## NiSi<sub>2</sub> (nickel disilicide) (Fm-3m), added Pt atom, on a Ni site, having kicked out the Ni atom
DFT-r2SCAN results
remark: the real crystal may never be dilute in its defects
displacement of the Pt atom from the nearest ideal Ni lattice site: 0.05 Å